First-principles data

r2SCAN+rVV10 gives BeF3Tl (space group Pnma) a volume of 14.8 Å³/atom.